Calculations on a neutral Te monovacancy in In₄TeSeS₂ (P3m1) (-1.5% biaxial epitaxial strain on (0001) (ordered-phase indexing), 32-atom simulation cell, elemental phases as reference) with PBE+D3(BJ) yield a formation energy E_f of 1.04 eV.
With DFT-PBEsol, we obtain for the (1 1 0) YAlSi surface (Cmcm) (11.1 Å thick layer) an average distance from each atom to its closest neighbor of 2.702 Å, a film thickness t from the outermost nuclear positions of 10.39 Å and a minimum interatomic distance of 2.593 Å.
With r2SCAN+D4, we obtain for a neutral Al vacancy (site 2 of 2) in In3Al2P2As3 (Cm) (30-atom cell) (remark: doubtful: the moment doesn't fit the electron count, so bands are partly filled on this k-mesh) a net magnetic moment of the simulation cell (spin only) of 1.667 Bohr magnetons and a maximum spin magnetic moment on a single atom of 0.260 Bohr magnetons.
Calculations on the (11-20) Cd₂HgSeTe₂ surface (P3m1) (4.5 Å thick layer) with DFT (r2SCAN) yield a VBM depth below vacuum of 5.54 eV.